Simulation summary

According to PBE+D3(BJ), Ca$_3$AsBiO$_7$ in I4mm, No. 107 (keeping the Ca$_3$AsTaO$_7$ lattice) has a mean distance to the nearest neighbour of 2.067 Å and a mean distance from the Bi site to its 6 nearest neighbours of 2.105 Å.
According to PBEsol, In4Se3S in Pm-3m (+3% uniaxial strain along [111], other dimensions held) has a mean distance to the nearest neighbour of 2.911 Å, a shortest distance from S to its first shell of neighbours of 2.911 Å and a longest distance from S to its first shell of neighbours of 2.911 Å.
According to PBEsol, nickel (uniaxially strained by -2.25% along [110], zero transverse strain) has a mean distance to the nearest neighbour of 2.395 Å, a shortest distance from Ni to its first shell of neighbours of 2.395 Å and a longest distance from Ni to its first shell of neighbours of 2.450 Å.
According to PBE, Ge$_2$BiSb$_3$Te$_8$ in R3m, No. 160 (ε$_{biax}$ = +1% in the (0001) plane, all other strains zero) has a mean distance to the nearest neighbour of 3.040 Å, a shortest distance from Bi to its first shell of neighbours of 3.094 Å and a longest distance from Bi to its first shell of neighbours of 3.373 Å.
At the r2SCAN level, Al$_6$CuRu$_2$ in C2/m, No. 12 (strained +1.5% in shear between [010] and [100]) shows a mean distance to the nearest neighbour of 2.563 Å, a shortest distance from Al to its first shell of neighbours of 2.538 Å and a longest distance from Al to its first shell of neighbours of 3.178 Å.
According to PBEsol, Co$_7$Fe in P-6m2, No. 187 (ε$_{biax}$ = +1.6% in the (0001) plane, all other strains zero) has a mean distance to the nearest neighbour of 2.462 Å, a shortest distance from Fe to its first shell of neighbours of 2.467 Å and a longest distance from Fe to its first shell of neighbours of 2.494 Å.
At the r2SCAN level, WHf$_3$Si$_8$ in Amm2, No. 38 (keeping the Ti$_3$WSi$_8$ lattice) shows a mean distance to the nearest neighbour of 2.476 Å and a mean distance from the Hf site to its 10 nearest neighbours of 2.661 Å.
According to r2SCAN, Sn$_4$Pb$_2$SSe$_5$ in Cm, No. 8 (uniaxially strained by -1.5% along [001], zero transverse strain) has a mean distance to the nearest neighbour of 2.878 Å, a shortest distance from S to its first shell of neighbours of 2.736 Å and a longest distance from S to its first shell of neighbours of 3.132 Å.